Simulation summary

SevenNet-0 (machine-learned potential) run on hexagonal Sc2OSSe in P63mc finished: lowest optical phonon frequency at Γ (imaginary shown as negative) = 42.50 1/cm
PBE+D4 run on monoclinic ordered In0.2Al0.8P0.6As0.4 in Cm, (010) surface plane, film thickness 8.0 Å finished: CBM depth below vacuum = 4.2 eV